Simulation summary

formula, symmetry, functional, ρ [g/cm^3], signed distance to the hull of all other phases (positive above) [meV/atom], atomisation energy per atom [eV atom⁻¹]
AlMn3O8Rb, R-3m, r²SCAN+rVV10, 3.60, 45, 5.24